Calculated properties

When WMoTeS2Se in Pm is calculated with rVV10 (remark: doubtful: it relaxed to a cell whose proportions differ from the given one's by over 8%), the hole effective mass (harmonic mean over directions) is 1.101 m_e, the G_VRH is 30.45 GPa, the Young's modulus (Voigt–Reuss–Hill average) is 75.46 GPa, the maximum zone-centre phonon frequency ω_max of the modelled cell is 388.1 cm-1, the energy of mixing ΔE_mix (reference states: WMoS₃Se and WMoTe₃Se, both in space group R3m) is 6.059 meV atom⁻¹ and the isotropic Poisson ratio (VRH) is 0.239.